Computed values

Crystal, Space group, Case, Method, Remark, Result, measured
Sb4S3Te3, "Cm, #8", "two-dimensional crystal, thickness of 2 layers", DFT-LDA, -, electron affinity χ 4.84 eV, -
BeCdSn2P4, I-4, "(100) surface, 11.3 Å film", DFT (PBE), -, electron affinity χ 4.01 eV, -
CoNi2Al3, "P-3m1, #164", -, DFT (PBEsol), -, cell volume per atom 11.7 Å3/atom, -
ScHO2, "Cmc21, #36", -, HSE06 hybrid DFT, -, calculated bandgap energy 6.29 eV, -
W4GeSi7, "Amm2, #38", "neutral V_Si (site 4 of 5), 24-atom simulation cell, with respect to the elemental phases", DFT (PBE), -, formation energy 2.45 eV, -
hexagonal lanthana (0001), -, 18.6 Å thick, r2SCAN+rVV10, -, electron affinity χ 1.49 eV, La2O3 (P-3m1): electron affinity = 1.9 eV
B4P3N, "P-43m, #215", -, DFT (PBEsol), -, formation enthalpy -0.33 eV atom⁻¹, -
TiSi2C3, "P63mc, #186", -, DFT (PBEsol), -, calculated largest energy gap near the Fermi level 1.092 eV; calculated HOMO-LUMO gap 1.092 eV, -
Mo4S4Se3Te, "P3m1, #156", "neutral Se_S (site 4 of 4), 36-atom simulation cell, with respect to the elemental phases", MACE-MPA-0+D3(BJ) (machine-learned potential), -, formation energy 0.37 eV, -
4Hb-TaSe2, P63/mmc, -, DFT-LDA, -, DOS near EF (about ±0.4 eV) 0.562 states/eV per atom, -
HfZrS4, "P21/m, #11", "two-dimensional crystal, thickness of 2 layers", vdW-DF, -, calculated bandgap energy 1.08 eV, -
TaMoTe4, "P-6m2, #187", "neutral Ta_Mo, 24-atom simulation cell, with respect to the elemental phases", vdW-DF-C09, doubtful: it includes the strain energy of another functional's geometry, formation energy -0.25 eV, -
AlAgCu2, P2/m, -, r2SCAN meta-GGA, -, DOS near EF (about ±0.4 eV) 0.280 states/eV per atom, -
Mo, Im-3m, "(110) surface, 15.7 Å film", WC, doubtful: it includes the strain energy of another functional's geometry, surface energy σ 3.16 J m-2, Mo (Im-3m): mean surface energy = 2.6 J/m²
SnGeS4, "I-4, #82", -, PET-OMat-S (machine-learned potential), -, Hill shear modulus 9.30 GPa; Hill Young's modulus EH 22.90 GPa; C11 27.62 GPa; C12 -0.97 GPa; C13 14.41 GPa; C33 25.98 GPa, -
C40 tantalum disilicide (0001), "P6422, #181", 8.7 Å thick, DFT (PBE), -, DOS near EF (about ±0.2 eV) 0.736 states/eV per atom, -
BaSrTi2O6 (BST50), "Cm, #8", "Ca_Ba, 1 out of 4", AM05, doubtful: it includes the strain energy of another functional's geometry, energy of substitution 0.20 eV, -
WSTe, P-6m2, "neutral S vacancy, under -1.2% of biaxial strain in the (0001) plane, 24-atom cell, from the pure elements", PBE+D3(BJ), doubtful, formation energy 3.89 eV, -
In2AlP2As (010), "Cm, #8", 10.3 Å thick, PBE+D3, -, calculated minimum direct energy gap 1.404 eV, -
BaIn4, -, "(100) slab, slab thickness of about 7 Å", DFT (PBE), doubtful, DOS near EF (about ±0.2 eV) 0.726 states/eV per atom, -
ScCu2InO4, "P-3m1, #164", "Sn_In, -1% biaxial strain in the (0001) plane, 1/4 doping", SevenNet-0+D3(BJ) (machine-learned potential), -, energy of substitution 0.08 eV, -
Al3InN4, "Pm-3m, #221", -, PET-MAD-S 1.6 (machine-learned potential), -, formation enthalpy -0.87 eV atom⁻¹, -
Cd2SSe, "P1, #1", "P_S (site 1 of 3), 1 out of 6", HSE06+D3(BJ), doubtful, net magnetic moment of the simulation cell (spin only) 0.000 μ_B; maximum site-projected spin moment 0.000 μ_B, -
MgTe, Fm-3m, "(001) surface, 9.0 Å film", DFT (PBE), -, calculated bandgap energy 0.52 eV, bulk MgTe (phase not stated): band gap = 3.5 eV (approximate)